DFT results

formula	symmetry	case	method	workfunction [eV]
In4GeS3	I4/mmm	(100) surface	r²SCAN	4.22
RuNb4(010) surface	C2/m, No. 12	-	r²SCAN	4.39
Rh3NiCa2(0001) surface	R-3m, No. 166	no spin	r²SCAN	2.45
TaNi2	I4/mmm	(001) surface, no spin	r²SCAN	5.12
Ir7Mg4Ge6(211) surface	Im-3m, No. 229	-	r²SCAN	4.30
Th5Si4(102) surface	P4_12_12, No. 92	-	r²SCAN	3.41
Ag8Zn2Ga	C2/m	(112) surface	r²SCAN	4.56
InRhSc2(331) surface	Fm-3m, No. 225	-	r²SCAN	3.87
InAg5Mg4(111) surface	P4/mmm, No. 123	-	r²SCAN	4.12
Ir2NbTi(103) surface	P4/mmm, No. 123	-	r²SCAN	4.05
InTm2Te(10-17) surface	R-3m, No. 166	-	r²SCAN	3.95
Zn4Pt(101) surface	I4/m, No. 87	-	r²SCAN	4.22